Computed values

formula	method	remark	result
B1 KF(100)/rhombohedral Bi2Se3(0001) interface	r²SCAN+rVV10 with HSE06 band edges	-	Ev(KF) - Ev(Bi2Se3) -1.79 eV
tetragonal Sr4As2O(001)/tetragonal ZnGeAs2(100) interface	r²SCAN+rVV10 with HSE06 band edges	-	Ev(Sr4As2O) - Ev(ZnGeAs2) -0.52 eV; Ec(Sr4As2O) - Ec(ZnGeAs2) 0.21 eV
tetragonal CdGeAs2(101)/tetragonal CdSnP2(101) interface, lattice match 2	r²SCAN+rVV10 with dielectric-dependent hybrid r²SCAN band edges	not checked against measurements	Ev(CdGeAs2) - Ev(CdSnP2) 0.40 eV; Ec(CdGeAs2) - Ec(CdSnP2) -0.43 eV
rock-salt NiO(100)/rhombohedral CuAlO2(01-12) interface	r²SCAN+rVV10 with HSE06 band edges	-	Ev(NiO) - Ev(CuAlO2) -1.18 eV; Ec(NiO) - Ec(CuAlO2) -0.05 eV
trigonal Mg3Nb6O11(11-20)/cubic Si(110) interface	r²SCAN+rVV10 with HSE06 band edges	-	Ev(Mg3Nb6O11) - Ev(Si) 0.11 eV; Ec(Mg3Nb6O11) - Ec(Si) 0.18 eV
rhombohedral BiAlO3(11-20)/cubic Cu3TaS4(110) interface	r²SCAN+rVV10 with HSE06 band edges	-	Ev(BiAlO3) - Ev(Cu3TaS4) -1.73 eV
F-43m InSb(110) on P-4m2 HgCdTe2(100) [zincblende (110)], fit 4	r²SCAN+rVV10 with dielectric-dependent hybrid r²SCAN band edges	this method missed its lab check	Ev(InSb) - Ev(HgCdTe2) 0.53 eV; Ec(InSb) - Ec(HgCdTe2) 0.10 eV
cubic SrTiO3(100)/cubic Ge(100) interface	HSE06	this method missed its lab check	Ev(SrTiO3) - Ev(Ge) -2.98 eV; Ec(SrTiO3) - Ec(Ge) -0.38 eV
m-LaVO4(001)/orthorhombic Ba2ZnAs2(110) interface	r²SCAN+rVV10 with HSE06 band edges	-	Ev(LaVO4) - Ev(Ba2ZnAs2) -4.51 eV; Ec(LaVO4) - Ec(Ba2ZnAs2) -0.51 eV
cubic BaSnO3(110)/rhombohedral BaGeF6(01-12) interface	r²SCAN+rVV10 with HSE06 band edges	-	Ev(BaSnO3) - Ev(BaGeF6) 3.07 eV; Ec(BaSnO3) - Ec(BaGeF6) -2.90 eV
orthorhombic La2TiO5(001)/monoclinic Cu2SiSe3(010) interface	r²SCAN+rVV10 with HSE06 band edges	-	Ev(La2TiO5) - Ev(Cu2SiSe3) -2.79 eV; Ec(La2TiO5) - Ec(Cu2SiSe3) 0.89 eV
I-42d AgAlSe2(103) on I-42d CuInSe2(103), fit 2	r²SCAN+rVV10 with dielectric-dependent hybrid r²SCAN band edges	not checked against measurements	Ev(AgAlSe2) - Ev(CuInSe2) -0.90 eV; Ec(AgAlSe2) - Ec(CuInSe2) 1.10 eV